HSE06 hybrid DFT gives substitutional C on the Si site with added H near the SiO2/4H-SiC{0001} interface (0.8 Å from the SiO2/4H-SiC(0001) Si-face interface (interface 1), on the 4H-SiC side) (remark: one site in one model; the passivant doesn't stay bonded at the defect; this method missed its lab check) an isotropic C-13 hyperfine parameter of the atom with the largest spin population, charge 0 of 84.8 MHz.